triclinic Cs₂Al₂ZrMo₆O₂₄ (space group P-1, no. 2) / r²SCAN / electric field gradient Vzz at Cs 5.28 ×10²¹ V/m² / EFG asymmetry (Cs) 0.46 / absolute value of the nuclear quadrupole coupling constant of cesium 0.438 MHz / frequency of the uppermost Cs NQR line 0.092 MHz / electric field gradient Vzz at Zr 1.56 ×10²¹ V/m² / EFG asymmetry (Zr) 0.26
rhombohedral CaLa₂SnO₆ (space group R-3, no. 148) / r²SCAN / ⟨q_Bader⟩(Ca) 1.56 e / ⟨q_Bader⟩(La) 2.13 e / ⟨q_Bader⟩(Sn) 2.53 e / ⟨q_Bader⟩(O) -1.39 e
PbVWO6 (space group C2) / r2SCAN+U / per-atom electron population of the occupied Pb(6s) states 1.9 / Pb 6s-band center vs. VBM (occupied states) -6.05 eV / per-atom electron population of the occupied Pb(6p) states 0.7 / Pb 6p-band center vs. VBM (occupied states) -4.45 eV / per-atom electron population of the occupied V(3d) states 2.9 / V 3d-band center vs. VBM (occupied states) -3.61 eV
rhombohedral Y₂IrTe (space group R3m, no. 160) / r2SCAN+rVV10 / Fermi-level DOS projected onto Y 4d orbitals (per eV per Y atom) 0.75 / Fermi-level DOS projected onto Ir 5d orbitals (per eV per Ir atom) 0.25 / Fermi-level DOS projected onto Te 5s orbitals (per eV per Te atom) 0.030 / Fermi-level DOS projected onto Te 5p orbitals (per eV per Te atom) 0.14